TiTaAl2 (space group Cmmm), Zr substituting for Ta, 1 in 9
functional: PET-MAD-S 1.6 (machine-learned potential)
substitution energy: -0.29 eV

TaW2N3 (tantalum tungsten nitride) (space group P-6m2, No. 187), neutral V_Ta, periodic cell with 24 atoms
functional: optB88-vdW
N(E) within ~0.4 eV of EF: 0.321 states/eV per atom

Mg2ZnSSe2 (space group I-4m2, No. 119), As_Zn, 11.1% As doping
functional: r²SCAN
net spin magnetic moment per cell: 1 Bohr magnetons
max. atomic spin moment ms: 0.326 Bohr magnetons

tungsten dinitride (WN2) (space group P-6m2, No. 187), (11-20) slab, t_film = 5.8 Å
functional: GGA-PBEsol
surface energy: 3.70 J/m2

LiF (space group Fm-3m), (001) surface, 13.7 Å film
functional: GGA-PBE
calculated lowest direct band-gap energy E_dir: 6.984 eV
observed: bulk LiF (Fm-3m): band gap 14.0 eV

Ga3AlP4 (space group I-42m)
functional: r2SCAN+D3(BJ)
remark: doubtful: it includes the strain energy of another functional's geometry
ΔHf: -0.56 eV per atom

aluminum nitride (AlN), (11-20) thin film, roughly 11 Å in thickness, outermost Al sites occupied by In
functional: rSCAN
ionization potential: 5.28 eV

Li2PdAl intermetallic (space group F-43m, No. 216), (110) slab, t_film = 6.5 Å
functional: r²SCAN
remark: doubtful: it includes the strain energy of another functional's geometry
surface energy: 1.02 J/m2